Calculated properties

barium silver vanadium sulfide BaAg2VS4 (I222, #23), (010)-oriented surface, 7.0 Å film by HSE06 -> maximum spin magnetic moment on a single atom 0.984 μ_B
hexagonal tungsten disilicide (P6222, #180), As_W center, 1 in 9 by r2SCAN -> length of lattice vector a 4.640 Å, cell length c 6.606 Å, average distance from the impurity site to the 10 nearest atoms 2.696 Å, lattice volume change on a per-atom basis 2.546 %
intermetallic Pt3Pd2Zn4 (P-3m1, #164), neutral V_Pd center, 36-atom cell, from the pure elements by LDA (remark: doubtful: it includes the strain energy of another functional's geometry) -> formation energy 2.04 eV
scandium zinc cadmium silicide Sc6Zn4CdSi (Cmmm, #65) by N12 -> density of states N(E) averaged over approximately EF ± 0.4 eV 0.750 states/eV per atom